The (100) surface plane of orthorhombic barium zinc oxide (BaZnO2) (Pnma) (14.9 Å film) was studied in HSE06, where its surface formation energy equals 0.95 J m-2. V2TiMoS8 (Pmm2) was studied in r²SCAN (remark: doubtful: it includes the strain energy of another functional's geometry), where its formation enthalpy equals -1.08 eV per atom. Within PET-MAD-S 1.6+D3(BJ) (machine-learned potential), a two-dimensional crystal of monoclinic Al2S2Se (C2/m) (1 layer) is found to have a formation enthalpy of -1.08 eV per atom. Within r2SCAN+SOC, a Ta-for-Sc substitution (TaSc) in tetragonal AgPt2Sc (I4/mmm) (1 in 8) is found to have a density of states within about 0.4 eV of the Fermi energy of 0.345 states/eV per atom. Within r²SCAN, a neutral Al-site vacancy (VAl) (site 1 of 7) in monoclinic Al7GaN7As (Pm) (32-atom cell) is found to have an average outward breathing displacement of the defect's nearest neighbours of 0.301 Å and a maximum host-atom displacement Δr_max of 0.316 Å. Within optPBE-vdW, Pd3PtNi4Ge2Ti2 (I4mm) (remark: doubtful: it includes the strain energy of another functional's geometry) is found to have an excess enthalpy over a mechanical mixture of P4mm Pd2Ni2GeTi and P4mm Pt2Ni2GeTi of -20.59 meV per atom. tetragonal NiPd3PtFe5 (P4mm) was studied in PBEsol, where its net magnetic moment μ equals 1.62 μB per atom. Within PBEsol, cubic GaCoMnNb (F-43m) is found to have a formation enthalpy of -0.27 eV per atom.